Computed values

osmium monosilicide (Pm-3m, #221)
functional: LDA
electronic DOS in a window of about ±0.2 eV centered on the Fermi energy: 0.140 states/eV per atom
total energy with respect to the P213 structure: -8.69 meV/atom

V2NbHfO8 (C2/m, #12), spins ferromagnetic
functional: LDA
formation energy: -3.12 eV per atom

Ge2SeTe, sheet, +2% biaxial strain in its plane
functional: rev-vdW-DF2
hole eff. mass (directional harmonic avg.): 0.203 m_0
energy difference ΔE with respect to the unstrained lattice: 5.872 meV/atom
avg. in-plane σ2D (tension > 0): 2.122 N/m

AlScSiO (R-3m, #166)
functional: SevenNet-l3i5 (machine-learned potential)
C44: 62.02 GPa
Poisson's ratio (Voigt–Reuss–Hill average): 0.347
polycrystalline longitudinal sound velocity: 6.386 km s⁻¹
transverse sound velocity vt of the polycrystalline aggregate: 3.088 km s⁻¹
Debye temperature from elastic wave velocities: 409.6 K

ZnGeO2 (P4mm, #99)
functional: LDA
calculated E_gap: 0.19 eV

Sr2HfSnO6 (P4/mmm)
functional: HSE
calculated E_gap: 4.72 eV

AuPt (P-6m2, #187), +1% uniaxial strain along [0001]
functional: MS2
calculated E_gap: 0.00 eV
expt.: unstrained Au0.5Pt0.5 (alloy): band gap = 0 eV (metallic, no gap)

ordered Zr0.25Ti0.75Si (Pm, #6)
functional: r²SCAN
electronic DOS in a window of about ±0.4 eV centered on the Fermi energy: 0.363 states/eV per atom
E − E(P21/m ordering): -0.765 meV/atom

SnTiSe4, free-standing 2D crystal
functional: LDA
electron work function: 5.77 eV

WCd2C2 (Imm2, #44)
functional: MACE-MPA-0 (machine-learned potential)
remark: doubtful: it relaxed to a cell whose proportions differ from the given one's by over 8%
frequency of the lowest Γ-point optical mode (negative values denote imaginary frequencies): 49.63 cm⁻¹

HfZrN2 (P-6m2)
functional: revPBE
cell volume per atom: 12.1 A^3/atom

CuNa2F4 (P2_1/c, #14), +1.5% biaxial strain in the (100) plane, other dimensions held
functional: GGA-PBEsol
maximum atom-resolved spin moment: 0.693 μB
energy difference ΔE with respect to the unstrained lattice: 1.093 meV/atom
average of the two in-plane principal stresses (tension taken as positive): 1.601 GPa

Cs4As3Cl3 (Cm, #8), -2% biaxial strain in the (001) plane
functional: r²SCAN
calculated E_gap: 0.58 eV

NbTiHf2Si4 (Pmmm, #47)
functional: GGA-PBE
cell volume per atom: 16.5 A^3/atom

wurtzite GaN (P63mc), -1.5% biaxial strain in the (0001) plane
functional: PET-OMat-S (machine-learned potential)
energy difference ΔE with respect to the unstrained lattice: 6.943 meV/atom
average of the two in-plane principal stresses (tension taken as positive): -6.389 GPa

BiNa2SbO6 (R3, #146), -0.5% biaxial strain in the (0001) plane
functional: PET-OMat-S (machine-learned potential)
energy difference ΔE with respect to the unstrained lattice: 0.510 meV/atom
average of the two in-plane principal stresses (tension taken as positive): -1.151 GPa